DFT results

| Compound | Space group | System | Functional | Remark | Result | experiment |
|---|---|---|---|---|---|---|
| zirconium zinc nitride (Zr₃ZnN) | No. 63 | (110) face, 6.4 Å thick layer | HSEsol | - | theoretical band gap 0.00 eV | - |
| calcium lead tin telluride (CaPb₂SnTe₄) | No. 123 | - | PET-MAD-S 1.6 (machine-learned potential) | - | volume 33.9 Å³ per atom | - |
| intermetallic SrAgCu (112̄0) surface | No. 187 | 6.7 Å thick layer | DFT-PBEsol | - | theoretical band gap 0.00 eV | - |
| intermetallic Ru₂NiCu (110) surface | No. 123 | 3.6 Å thick layer | DFT-HSE06 | doubtful: it includes the strain energy of another functional's geometry | surface energy 2.38 J/m² | - |
| aluminum germanide (Al₅Ge) | No. 65 | neutral boron in an interstitial position (Bᵢ), 36-atom supercell, Ge-rich conditions | DFT-HSE06 | doubtful: it includes the strain energy of another functional's geometry | formation energy 1.01 eV | - |
| NaH3O2 | Pbca | sheet, 1 layer | r²SCAN+D3(BJ) | - | mean electron effective mass 0.69 electron masses | - |
| potassium hydrogen selenite (KHSeO₃) | No. 2 | - | DFT (LDA) | - | formation energy -1.40 eV per atom | KHSeO3 (phase not stated): formation enthalpy -773.49 kJ/mol (polycrystal, 298.15 K, solution calorimetry) |
| palladium selenide (Pd₅Se₂) | No. 15 | (001) face, 8.2 Å thick layer | DFT-HSE06 | - | theoretical band gap 0.00 eV | - |
| ordered K₀.₄Li₀.₆I | No. 12 | - | DFT-r2SCAN | - | lattice constant a 15.55 Å; lattice constant b 4.571 Å; lattice constant c 11.08 Å | - |
| HfZrAsP | P63mc | Ti substituting for Zr, 1 in 8 | OFR2 | - | density of states within about 0.4 eV of the Fermi level 0.297 states/eV per atom | - |
| Ce₄Cu₄O₄Te₃S | No. 107 | - | DFT-HSE06 | - | net magnetic moment 0.25 μB per atom | - |
| magnesium zinc tungsten nitride (MgZn₂WN₄) | No. 121 | (100) face, 11.7 Å thick layer | N12 | - | electron affinity 5.18 eV | - |
| Zr4CuAu3AlGa3 | R3m | - | DFT (LDA) | doubtful: it includes the strain energy of another functional's geometry | formation energy -0.57 eV per atom | - |
| NiF3 | - | (11-20) film, about 10 Å thick | DFT-HSE06 | - | largest spin moment on one atom 0.947 μB | - |
| intermetallic Sr₂Pt₂InSn₃ (010) surface | No. 8 | 11.1 Å thick layer | DFT-HSE06 | - | theoretical band gap 0.00 eV | - |
| Ti2Mo2Ru | I4/mmm | Sc substituting for Ti, 1 in 10 | r²SCAN+D3(BJ)-ATM | - | substitution energy 0.71 eV | - |
| chalcopyrite cadmium silicon arsenide | No. 122 | - | DFT-PBEsol | - | formation energy -0.09 eV per atom | formation enthalpy -74.5 kJ/mol |
| rubidium hexachlorotellurate (Rb₂TeCl₆) | No. 87 | (101) face, 5.9 Å thick layer | DFT-HSE06 | - | theoretical smallest direct gap 3.880 eV | - |
| cobalt (Co) | - | (0001) surface slab, t ≈ 10 Å, outermost Co atoms replaced with Fe | DFT-HSE06 | - | density of states within about 0.2 eV of the Fermi level 0.567 states/eV per atom; spin polarisation near the Fermi level -62.16 %; largest spin moment on one atom 3.068 μB | - |
| intermetallic Ag₅In₂Sn₂ (001) surface | No. 2 | 11.2 Å thick layer | PBEsol+D3+SOC | - | density of states within about 0.2 eV of the Fermi level 0.327 states/eV per atom | - |
| magnesium nickel oxide (Mg₂Ni₃O₈) | No. 12 | nitrogen-on-oxygen substitution (N_O) (next to 1 Mg and 2 Ni), 1 out of 16 | r²SCAN+rVV10 | - | theoretical widest gap near the Fermi level 1.133 eV; theoretical gap between filled and empty levels 1.133 eV | - |
| thallium copper tin selenide (Tl₂Cu₂SnSe₄) | No. 42 | neutral thallium-on-tin antisite defect (Tl_Sn), simulation box of 36 atoms | DFT-PBEsol | - | theoretical widest gap near the Fermi level 0.216 eV; theoretical gap between filled and empty levels 0.000 eV | - |
| lanthanum lutetium oxide (LaLuO₃) | No. 156 | - | PET-OMat-S+D3(BJ) (machine-learned potential) | - | volume 14.3 Å³ per atom | - |
| ordered Cs₀.₂Rb₀.₈F | No. 12 | neutral fluorine vacancy defect (Vac_F) (next to 1 Cs and 5 Rb), simulation box of 30 atoms | DFT-PBEsol | - | net spin moment of the cell 1 μB; largest spin moment on one atom 0.022 μB | - |
| potassium hexabromoosmate (K₂OsBr₆) | No. 225 | - | TASK | - | density of states within about 0.4 eV of the Fermi level 0.410 states/eV per atom; spin polarisation near the Fermi level -99.96 %; largest spin moment on one atom 1.652 μB | - |
| La2AgCu | P4/mmm | (110) surface, 10.5 Å film | DFT-PBEsol | - | surface energy 0.86 J/m² | - |
| molybdenum dichloride dioxide (MoO₂Cl₂) | No. 26 | two-dimensional structure, 1 ML | DFT-HSE06 | - | electron affinity 5.70 eV | - |
| Engel's salt (KMgH₉C₂O₁₀) | - | - | DD-r²SCANH | - | theoretical widest gap near the Fermi level 9.881 eV; theoretical gap between filled and empty levels 9.881 eV | - |
| Cd4HgS2Se3 | Cm | - | DFT-r2SCAN | - | volume 27.6 Å³ per atom | - |
| intermetallic Sc₃Hf₄Zr₄ | No. 2 | neutral hafnium vacancy defect (Vac_Hf) (next to 2 Hf, 5 Sc and 5 Zr), simulation box of 44 atoms | DFT-HSE06 | - | density of states within about 0.4 eV of the Fermi level 1.032 states/eV per atom | - |
| intermetallic Rh₂AgZn₃ (010) surface | No. 65 | 19.0 Å thick layer | rev-vdW-DF2 | - | density of states within about 0.2 eV of the Fermi level 0.258 states/eV per atom | - |
| BaAg₂SnS₃Se | No. 1 | manganese-on-silver substitution (Mn_Ag) (site 2 of 2), 1 out of 8 | DFT-PBEsol | - | theoretical gap between filled and empty levels 0.000 eV | - |